Calculated properties

* TiGeSi (C2/c, monoclinic), dilute C$_{\mathrm{Si}}$: r²SCAN volume difference relative to the pure host -6.0 Å³ per solute atom